Calculated properties

r2SCAN predicts that an In atom (bonded to 5 O; to 6 O without the defect; 2.46 Å from the defect) at an O vacancy (charge +2; the missing O was bonded to 2 In and 2 Ga; nearest metals In at 2.1 Å, Ga at 2.4 Å, Ga at 2.5 Å, In at 2.5 Å and Ga at 3.6 Å) in amorphous indium-gallium oxide (1:2 In:Ga) (remark: such values missed their lab check, which had only other elements; a learned potential made the glass; the sign means little, as η is near 1) has a C_Q(¹¹⁵In) of 242 MHz and an asymmetry parameter η of the electric field gradient tensor of 0.94.
rev-vdW-DF2 predicts that HCl adsorbed on bare θ-TaN(0001), ending in Ta (coverage 1.12 per nm², intact) (remark: the same calculation in r2SCAN+rVV10 missed its lab check; the surface is metastable, as it has a lower form; at best metastable, as a reacted form is lower in r2SCAN+rVV10) has an adsorption energy E_ads (negative = exothermic) of -0.32 eV.